Calculated properties

## gas-phase reaction e + VBr<sub>3</sub> → VBr<sub>2</sub> + Br⁺ + 2e
CCSD(T)//ωB97X-D3(BJ) results
remark: not checked against measurements; some of this molecule's thresholds have a large triples correction
0 K thermochemical threshold energy: 14.52 eV

## gas-phase dissociative electron attachment e⁻ + InMe2(OAc) → InMe2 + OAc⁻
ωB97M-V//ωB97X-D3(BJ) results
remark: not checked against measurements
0 K thermochemical threshold energy: 1.43 eV

## dissociative ionization of gaseous B(OH)<sub>3</sub> by electron impact to give B(OH)<sub>2</sub> + OH⁺ + 2 e⁻
PBE0-D3(BJ)//ωB97X-D3(BJ) results
remark: not checked against measurements
0 K thermochemical threshold energy: 19.06 eV

## gas-phase dissociative electron attachment e⁻ + SiMe3(vinyl) → SiMe2(vinyl)⁻ + CH3
PBE0-D3(BJ)//ωB97X-D3(BJ) results
remark: not checked against measurements
0 K thermochemical threshold energy: 2.82 eV